Calculated properties

Task: estimate the r2SCAN+rVV10 result for CsAuSiS3 in C2/m, monoclinic.
Answer: formation enthalpy -0.93 eV atom⁻¹

Q: What does Boltzmann equation in the hybrid HSE06, with Ag's mass set to 300 give for Ag2In2TeS3 in C2 (temperature: 300, mass of: Ag, mass: 300.0)?
A: The off-diagonal share of the phonon thermal conductivity at 300 K in an HSE06 BTE calculation with the mass of one atomic species changed is 9.22 %, the Γ_4ph/Γ_total of heat-carrying modes (300 K, BTE, HSE06, modified mass for one element) is 23.5 %, the 50% heat accumulation mean free path Λ50 at 300 K from the Boltzmann transport equation (HSE06, mass substitution on one element) is 47.4 nm, the a-axis lattice thermal conductivity at 300 K (BTE, HSE06, atomic mass of one element modified) is 0.77 W m-1 K-1, the lattice thermal conductivity along the b axis at 300 K from the Boltzmann transport equation in HSE06 with the atomic mass of one element changed is 0.63 W m-1 K-1 and the lattice thermal conductivity along the c axis at 300 K (BTE, HSE06) with the atomic mass of one element altered is 0.78 W m-1 K-1.

Q: What does Boltzmann equation in r2SCAN+rVV10 give for Ag2HgSiTe4 in I-4 (temperature: 300)?
A: The ⟨Γ/ω⟩ (phonon BTE, r2SCAN, 300 K) is 8.02 %.

Q: What does hybrid DFT (HSE06) give for Ag2MgSiSe4 in Pc, monoclinic?
A: The calculated smallest valence-to-conduction band separation at the same k-point is 2.40 eV.

Task: estimate the DFT (r2SCAN) result for KVO3 (potassium metavanadate) in Pbcm, orthorhombic.
Answer: magnetic moment 0.00 μB/atom

Task: estimate the G0W0 with the Wannier-Mott model (from r2SCAN) result for half-Heusler LiMgAs (remark: estimated for the indirect exciton, with the direct one at 3.01 eV, and with the binding by the Wannier-Mott model).
Answer: calculated optical band gap (G0W0-BSE) 2.51 eV

Task: estimate the HSEsol result for Zn2PN3 in Cmc21, orthorhombic (remark: without LO-TO splitting).
Answer: highest Γ-point phonon frequency 1027 cm-1

Task: estimate the hybrid DFT (HSE06) result for copper technetium bromide (Cu2TcBr6) in P21/c, monoclinic.
Answer: calculated band gap Eg 1.56 eV

Task: estimate the DFT (r2SCAN) result for ZrSnSi in C2/c.
Answer: magnetic moment 0.00 μB/atom

Task: estimate the DFT (r2SCAN) result for strontium aluminum germanide (Sr2AlGe3) in Pnma, orthorhombic.
Answer: bulk elastic modulus 48 GPa

Task: estimate the DFT (r2SCAN) result for the Ca-Pd-Au compound CaPd4Au8 in I4/mmm, tetragonal.
Answer: shear modulus 32 GPa and Young's modulus 89 GPa

Q: What does DFT (r2SCAN) give for scandium tantalum carbide (ScTa4C4) in I4/m, tetragonal?
A: The magnetic moment is 0.00 μB/atom.

Q: What does DFT (r2SCAN) give for CdIn4Sb4S in R3m, rhombohedral?
A: The calculated density is 5.42 g/cm^3, the decomposition energy (negative if stable) is 37 meV/atom and the cohesive energy is 2.70 eV atom⁻¹.

Q: What does DFT (r2SCAN) give for Y3GaO in Pnma?
A: The calculated density is 5.51 g/cm^3, the decomposition energy (negative if stable) is 63 meV/atom, the cohesive energy is 5.16 eV atom⁻¹ and the electronic density of states at the Fermi level N(EF) is 0.44 per eV per atom.

Task: estimate the hybrid DFT (HSE06) result for Cd4TeS3 in R3m.
Answer: calculated smallest valence-to-conduction band separation at the same k-point 0.67 eV, calculated density 5.04 g/cm^3 and decomposition energy (negative if stable) 41 meV/atom

Q: What does DFT (r2SCAN) give for SrPtGe in Pnma?
A: The magnetic moment is 0.00 μB/atom.

Task: estimate the DFT (r2SCAN) result for BeGeP2 in I-42d, tetragonal (temperature: 300, carriers: holes, doping: 19).
Answer: effective energy of the polar optical phonons 46 meV and longitudinal elastic modulus (AMSET input) 186 GPa

Q: What does r2SCAN+U give for sodium gadolinium titanium oxide (NaGdTiO4) in Pbcm, orthorhombic?
A: The max. atomic moment is 6.83 μ_B, the net magnetization is 0.00 T and the min(E_non-FM) − EFM is -3 meV per magnetic atom.

Task: estimate the DFT (r2SCAN) result for Mn3Se2S4 in P3m1, trigonal.
Answer: shear modulus 17 GPa and Young's modulus 42 GPa

Task: estimate the DFT (r2SCAN) result for yttrium platinum germanide (Y2PtGe) in P21/m, monoclinic.
Answer: Ep,mid/Ep,max of the three principal plasma energies 0.78, solar absorptance of a flat surface 48 %, visible light transmittance of a film 10 nm thick 27 %, Q_LSP (−ε′/ε″) at 633 nm 0.00, optical reflectivity at a wavelength of 633 nm 52 % and reflectance difference between polarizations at 633 nm 7 points

Task: estimate the DFT (r2SCAN) result for cesium gadolinium copper sulfide (Cs2Gd4Cu4S9) in C2/m, monoclinic.
Answer: formation enthalpy -1.61 eV atom⁻¹

Task: estimate the DFT (r2SCAN) result for Rb2LaCl5 in Pnma.
Answer: κL along the highest-κ direction at 300 K (r2SCAN, BTE) 0.71 W m-1 K-1

Task: estimate the Boltzmann equation in r2SCAN, with Lu's mass set to 88.9 result for barium lutetium oxide (BaLu2O4) in Pnma, orthorhombic (temperature: 300, mass of: Lu, mass: 88.9).
Answer: average lattice thermal conductivity at 300 K (BTE, r2SCAN) with the atomic mass of one element changed 6.29 W m-1 K-1, largest principal value of the r2SCAN BTE lattice thermal conductivity tensor at 300 K with the mass of one element artificially altered 10.14 W m-1 K-1, r2SCAN BTE phonon thermal conductivity κph in the direction of poorest heat conduction at 300 K, with one element assigned a different mass 4.05 W m-1 K-1, r2SCAN-BTE phonon thermal conductivity anisotropy factor (highest/lowest direction) at 300 K after changing the atomic mass of one element 2.50, direction-averaged κL at 300 K without isotope scattering (r2SCAN phonon BTE, modified atomic mass for one element) 6.31 W m-1 K-1 and average phonon linewidth-to-frequency ratio at 300 K from the r2SCAN Boltzmann transport equation with the mass of one element modified 2.09 %

Task: estimate the G0W0@r2SCAN, before the exciton result for barium scandium oxide (Ba2Sc2O5) in Pbam, orthorhombic.
Answer: calculated G0W0 band gap without excitonic effects 4.59 eV

Task: estimate the DFT (r2SCAN) result for Sr2PbO4-type cadmium orthostannate.
Answer: magnetic moment 0.00 μB/atom

Q: What does Boltzmann equation in r2SCAN+rVV10 give for Mg2Cd3Se5 in I-4m2?
A: The fraction of the phonon thermal conductivity carried by interband tunneling at 300 K (r2SCAN BTE) is 2.23 %, the κ_lat anisotropy (most conductive over least conductive direction) at T = 300 K in r2SCAN with a dispersion correction is 1.36, the minimum over directions of the lattice thermal conductivity (LTC) at 300 K using r²SCAN with a dispersion correction is 3.85 W m-1 K-1, the mean relative phonon linewidth at 300 K (dispersion-corrected r2SCAN) is 1.5 % and the κl,avg (300 K, phonon BTE, r2SCAN) is 4.77 W m-1 K-1.

Q: What does hybrid DFT (HSE06) give for barium aluminum phosphide (Ba3AlP3) in Cmce, orthorhombic?
A: The calculated smallest valence-to-conduction band separation at the same k-point is 1.39 eV.

Q: What does r2SCAN with the coupling to phonons give for titanium niobium carbide (Ti3NbC) in C2/m, monoclinic?
A: The γ (r2SCAN, with SOC correction if any) is 15.83 mJ/(mol K²).

Q: What does DFT (r2SCAN) give for calcium lanthanum platinum oxide (CaLa2PtO6) in P21/c, monoclinic?
A: The κL along a at 300 K (BTE, r2SCAN) is 3.51 W m-1 K-1, the component of the lattice thermal conductivity tensor along b at 300 K (DFT-r2SCAN, BTE) is 3.26 W m-1 K-1, the c-axis κ_lat at 300 K from first-principles Boltzmann transport (r²SCAN) is 3.39 W m-1 K-1, the thermal-conductivity-weighted median phonon mean free path at 300 K from r2SCAN BTE calculations is 33.3 nm, the lattice contribution to the thermal conductivity at 300 K (directional average, single isotope per element, r2SCAN + BTE) is 3.39 W m-1 K-1 and the Γ_4ph/Γ_total of heat-carrying phonons at 300 K (r2SCAN, BTE) is 9.6 %.

Q: What does DFT (r2SCAN) give for Gd2GeO5 in P21/c, monoclinic?
A: The formation enthalpy is -3.09 eV atom⁻¹.

Q: What does Meep, on r2SCAN give for the Ba-Ga-Bi compound BaGaBi2 in C2/c, monoclinic?
A: The WGP extinction ratio at 365 nm is 27.9 dB and the pass-axis transmittance of the wire grid at 365 nm is 67 %.

Task: estimate the DFT (r2SCAN) result for the Ta-W compound Ta4W3 in I4/mmm, tetragonal.
Answer: calculated density 17.78 g/cm^3, decomposition energy (negative if stable) 20 meV/atom, cohesive energy 8.04 eV atom⁻¹ and electronic density of states at the Fermi level N(EF) 0.82 per eV per atom